Calculated properties

Formula & Case & Method & Result \\
\hline
wurtzite-type GaN containing 8.33 at.% substitutional arsenic on an anion basis & relaxed lattice, Ga48N44As4 simulation cell & r²SCAN+rVV10 & mean Ga charge state from Bader partitioning, positive for electron loss 1.60 e; mean N charge state from Bader partitioning, positive for electron loss -1.64 e; mean As charge state from Bader partitioning, positive for electron loss -1.05 e \\
wurtzite-type GaN with indium substituted on 33.3% of the cation sites & (0001) film, +3% biaxial strain, one Ga32In16N48 SQS & r²SCAN+rVV10 & mean Ga charge state from Bader partitioning, positive for electron loss 1.64 e; mean In charge state from Bader partitioning, positive for electron loss 1.56 e; mean N charge state from Bader partitioning, positive for electron loss -1.62 e \\
erbium-doped zinc blende GaN, 4.17 at.% on the cation sublattice & relaxed lattice parameters and positions (zero stress), one Ga46Er2N48 SQS, no configurational averaging & r²SCAN+rVV10 & mean Ga charge state from Bader partitioning, positive for electron loss 1.65 e; mean Er charge state from Bader partitioning, positive for electron loss 1.91 e; mean N charge state from Bader partitioning, positive for electron loss -1.66 e \\
Ca-Nb codoped zincblende GaN with 4.17% and 2.08% of the cations replaced, respectively & relaxed lattice parameters and positions (zero stress), one Ga45Ca2NbN48 SQS, no configurational averaging & r²SCAN+rVV10 & mean Ga charge state from Bader partitioning, positive for electron loss 1.65 e; mean Nb charge state from Bader partitioning, positive for electron loss 2.37 e; mean Ca charge state from Bader partitioning, positive for electron loss 1.43 e; mean N charge state from Bader partitioning, positive for electron loss -1.65 e \\
GaN (wurtzite), Zn content 16.7% and Si content 16.7% of cation sites & relaxed lattice parameters and positions (zero stress), one Ga32Zn8Si8N48 SQS, no configurational averaging & r²SCAN+rVV10 & mean Ga charge state from Bader partitioning, positive for electron loss 1.67 e; mean Zn charge state from Bader partitioning, positive for electron loss 1.12 e; mean Si charge state from Bader partitioning, positive for electron loss 3.14 e; mean N charge state from Bader partitioning, positive for electron loss -1.83 e \\
ZrO2 (polar orthorhombic Pca2₁) doped with Ga on 6.25% of the cation sublattice and charge-balanced by vacancies on 1.56% of O sites & (111) film, 0% biaxial strain, one Zr30Ga2O63 SQS & r²SCAN+rVV10 & mean Ga charge state from Bader partitioning, positive for electron loss 2.01 e; mean Zr charge state from Bader partitioning, positive for electron loss 2.69 e; mean O charge state from Bader partitioning, positive for electron loss -1.34 e \\
GaN (wurtzite), Sr content 25% and Sn content 25% of cation sites & relaxed lattice parameters and positions (zero stress), one Ga24Sr12Sn12N48 SQS, no configurational averaging & r²SCAN+rVV10 & mean Ga charge state from Bader partitioning, positive for electron loss 1.61 e; mean Sr charge state from Bader partitioning, positive for electron loss 1.45 e; mean Sn charge state from Bader partitioning, positive for electron loss 1.94 e; mean N charge state from Bader partitioning, positive for electron loss -1.66 e \\
(Ca, Si) co-doped layered hexagonal GaN with 16.7% Ca and 16.7% Si on the cation sites, layers held flat & relaxed lattice parameters and positions (zero stress), one Ga32Ca8Si8N48 SQS, no configurational averaging & r²SCAN+rVV10 & mean Ga charge state from Bader partitioning, positive for electron loss 1.66 e; mean Ca charge state from Bader partitioning, positive for electron loss 1.44 e; mean Si charge state from Bader partitioning, positive for electron loss 3.10 e; mean N charge state from Bader partitioning, positive for electron loss -1.86 e \\
layered hexagonal (held flat) GaN with Sc on 8.33% of the cation sites & clamped to the wurtzite phase's (0001) plane at +1% biaxial strain, one quasi-random Ga44Sc4N48 cell & r²SCAN+rVV10 & mean Ga charge state from Bader partitioning, positive for electron loss 1.70 e; mean Sc charge state from Bader partitioning, positive for electron loss 1.90 e; mean N charge state from Bader partitioning, positive for electron loss -1.72 e \\
monoclinic Hf0.5Zr0.5O2, space group P21/c, with Ga on 12.5% and Nb on 12.5% of cation sites & relaxed lattice parameters and positions (zero stress), one Hf12Zr12Ga4Nb4O64 SQS, no configurational averaging & r²SCAN+rVV10 & mean Ga charge state from Bader partitioning, positive for electron loss 2.02 e; mean Hf charge state from Bader partitioning, positive for electron loss 2.72 e; mean Zr charge state from Bader partitioning, positive for electron loss 2.68 e; mean Nb charge state from Bader partitioning, positive for electron loss 2.87 e; mean O charge state from Bader partitioning, positive for electron loss -1.32 e \\
wurtzite GaN with Mg on 12.5% of the cation sites and Si on 12.5% of the cation sites & stress-free, one quasi-random Ga36Mg6Si6N48 cell & r²SCAN+rVV10 & mean Ga charge state from Bader partitioning, positive for electron loss 1.66 e; mean Si charge state from Bader partitioning, positive for electron loss 3.14 e; mean Mg charge state from Bader partitioning, positive for electron loss 1.70 e; mean N charge state from Bader partitioning, positive for electron loss -1.85 e \\
zinc blende GaN with Zn on 12.5% of the cation sites and Si on 12.5% of the cation sites & stress-free, one quasi-random Ga36Zn6Si6N48 cell & r²SCAN+rVV10 & mean Ga charge state from Bader partitioning, positive for electron loss 1.66 e; mean Si charge state from Bader partitioning, positive for electron loss 3.14 e; mean Zn charge state from Bader partitioning, positive for electron loss 1.11 e; mean N charge state from Bader partitioning, positive for electron loss -1.77 e \\
aluminum-doped zinc blende Ga0.75Sc0.25N, 25 at.% on the cation sublattice & relaxed lattice parameters and positions (zero stress), one Ga24Sc12Al12N48 SQS, no configurational averaging & r²SCAN+rVV10 & mean Ga charge state from Bader partitioning, positive for electron loss 1.62 e; mean Sc charge state from Bader partitioning, positive for electron loss 1.88 e; mean Al charge state from Bader partitioning, positive for electron loss 2.49 e; mean N charge state from Bader partitioning, positive for electron loss -1.90 e \\
In-substituted GaN in the rocksalt structure (In cation-site fraction 16.7%) & relaxed lattice parameters and positions (zero stress), one Ga40In8N48 SQS, no configurational averaging & r²SCAN+rVV10 & mean Ga charge state from Bader partitioning, positive for electron loss 1.73 e; mean In charge state from Bader partitioning, positive for electron loss 1.74 e; mean N charge state from Bader partitioning, positive for electron loss -1.74 e \\
planar-constrained hexagonal h-GaN with 50% of the cations replaced by Sc & in-plane cell vectors of the wurtzite phase's (0001) plane scaled by -1% biaxial strain, one special quasi-random Ga24Sc24N48 cell & r²SCAN+rVV10 & mean Ga charge state from Bader partitioning, positive for electron loss 1.67 e; mean Sc charge state from Bader partitioning, positive for electron loss 1.87 e; mean N charge state from Bader partitioning, positive for electron loss -1.77 e \\
planar-constrained hexagonal h-GaN with 8.33% of the cations replaced by Nd & relaxed lattice parameters and positions (zero stress), one Ga44Nd4N48 SQS, no configurational averaging & r²SCAN+rVV10 & mean Ga charge state from Bader partitioning, positive for electron loss 1.68 e; mean Nd charge state from Bader partitioning, positive for electron loss 1.89 e; mean N charge state from Bader partitioning, positive for electron loss -1.70 e \\
antipolar orthorhombic (Pbca) ZrO2 with Ga on 12.5% of the cation sites and Nb on 12.5% of the cation sites & stress-free, one quasi-random Zr24Ga4Nb4O64 cell & r²SCAN+rVV10 & mean Ga charge state from Bader partitioning, positive for electron loss 2.02 e; mean Zr charge state from Bader partitioning, positive for electron loss 2.69 e; mean Nb charge state from Bader partitioning, positive for electron loss 2.87 e; mean O charge state from Bader partitioning, positive for electron loss -1.31 e \\
wurtzite GaN with Mg on 4.17% of the cation sites and Zr on 4.17% of the cation sites & stress-free, one quasi-random Ga44Mg2Zr2N48 cell & r²SCAN+rVV10 & mean Ga charge state from Bader partitioning, positive for electron loss 1.66 e; mean Mg charge state from Bader partitioning, positive for electron loss 1.70 e; mean Zr charge state from Bader partitioning, positive for electron loss 2.31 e; mean N charge state from Bader partitioning, positive for electron loss -1.69 e \\
rock salt GaN with compensating vacancies on 4.17% of the cation sites and compensating vacancies on 4.17% of the N sites & relaxed lattice, Ga46N46 simulation cell & r²SCAN+rVV10 & mean Ga charge state from Bader partitioning, positive for electron loss 1.73 e; mean N charge state from Bader partitioning, positive for electron loss -1.73 e \\
lanthanum-doped zinc blende GaN, 25 at.% on the cation sublattice & relaxed lattice parameters and positions (zero stress), one Ga36La12N48 SQS, no configurational averaging & r²SCAN+rVV10 & mean Ga charge state from Bader partitioning, positive for electron loss 1.60 e; mean La charge state from Bader partitioning, positive for electron loss 1.82 e; mean N charge state from Bader partitioning, positive for electron loss -1.65 e \\
layered hexagonal (held flat) GaN with Lu on 8.33% of the cation sites & clamped to the wurtzite phase's (0001) plane at +3% biaxial strain, one quasi-random Ga44Lu4N48 cell & r²SCAN+rVV10 & mean Ga charge state from Bader partitioning, positive for electron loss 1.69 e; mean Lu charge state from Bader partitioning, positive for electron loss 1.96 e; mean N charge state from Bader partitioning, positive for electron loss -1.72 e \\
a random zinc-blende Ga0.833In0.167As alloy & - & r²SCAN & mean QTAIM (Bader) charge of Ga 0.77 e; mean QTAIM (Bader) charge of In 0.83 e; mean QTAIM (Bader) charge of As -0.78 e \\
planar-constrained hexagonal h-GaN with 16.7% of the cations replaced by La & in-plane cell vectors of the wurtzite phase's (0001) plane scaled by -1% biaxial strain, one special quasi-random Ga40La8N48 cell & r²SCAN+rVV10 & mean Ga charge state from Bader partitioning, positive for electron loss 1.61 e; mean La charge state from Bader partitioning, positive for electron loss 1.87 e; mean N charge state from Bader partitioning, positive for electron loss -1.66 e \\
layered hexagonal (held flat) GaN with Si on 12.5% of the cation sites and compensating vacancies on 4.17% of the cation sites & stress-free, one quasi-random Ga40Si6N48 cell & r²SCAN+rVV10 & mean Ga charge state from Bader partitioning, positive for electron loss 1.71 e; mean Si charge state from Bader partitioning, positive for electron loss 3.14 e; mean N charge state from Bader partitioning, positive for electron loss -1.81 e \\